Computed values

formula & space group & case & functional & remark & result \\
\hline
Au2In & I4/mcm & - & DFT-PBEsol & - & electronic density of states near the Fermi level (within about 0.2 eV) 0.287 states/eV per atom; Hill shear modulus 32.21 GPa; Young's modulus E in the Hill approximation 87.75 GPa; single-crystal elastic constant C11 168.6 GPa; single-crystal elastic constant C12 102.9 GPa; single-crystal elastic constant C13 81.32 GPa \\
Al1 Ca1 Ga1 Zn2 (100) surface & I$\bar{4}$m2 & thickness t = 4.1 Å & DFT-PBEsol & - & electronic density of states near the Fermi level (within about 0.2 eV) 0.740 states/eV per atom \\
Hf2Ni4ZnGa & P-3m1 & - & DFT-PBEsol & - & electronic density of states near the Fermi level (within about 0.2 eV) 0.647 states/eV per atom; Hill shear modulus 63.69 GPa; Young's modulus E in the Hill approximation 170.1 GPa; single-crystal elastic constant C11 259.5 GPa; single-crystal elastic constant C12 144.7 GPa; single-crystal elastic constant C13 117.5 GPa \\
Au2 Bi1 Pd2 (100) surface & P4/mbm & thickness t = 7.2 Å & DFT-r2SCAN & - & electronic density of states near the Fermi level (within about 0.2 eV) 0.397 states/eV per atom \\
Mg2Rh6C & Fm-3m & - & DFT-PBEsol & - & electronic density of states near the Fermi level (within about 0.2 eV) 0.698 states/eV per atom; Hill shear modulus 101.0 GPa; Young's modulus E in the Hill approximation 262.0 GPa; single-crystal elastic constant C11 319.9 GPa; single-crystal elastic constant C12 164.2 GPa; single-crystal elastic constant C44 120.2 GPa \\
Cu1 In6 Sb2 (10$\bar{1}$0) surface & P$\bar{6}$2m & thickness t = 20.4 Å & DFT (LDA) & doubtful & electronic density of states near the Fermi level (within about 0.2 eV) 0.433 states/eV per atom \\
N2 Ti1 Zr2 (010) surface & C2/m & thickness t = 4.6 Å & WC & - & electronic density of states near the Fermi level (within about 0.2 eV) 0.472 states/eV per atom \\
In3 Rh2 Sc3 & P$\bar{6}$2m & - & r2SCAN+SOC & - & electronic density of states near the Fermi level (within about 0.2 eV) 0.628 states/eV per atom \\
Ba2 In1 Zn1 & - & (110) thin film, approximately 14 Å thick, with Ca on the outermost Ba sites & DFT-r2SCAN & - & electronic density of states near the Fermi level (within about 0.2 eV) 0.776 states/eV per atom \\
Zr2CoGa3 & - & (10-10) film, about 9 Å thick (on the ordered crystal's own axes), with Al for the outermost Ga & DFT-r2SCAN & - & electronic density of states near the Fermi level (within about 0.2 eV) 0.829 states/eV per atom \\
Pd5Se & C2/m & (100) surface, 11.5 Å film & r2SCAN+SOC & - & electronic density of states near the Fermi level (within about 0.2 eV) 0.787 states/eV per atom \\
Ir1 Si2 Y2 (100) surface & P4/mbm & thickness t = 12.9 Å & optB88-vdW & - & electronic density of states near the Fermi level (within about 0.2 eV) 0.645 states/eV per atom \\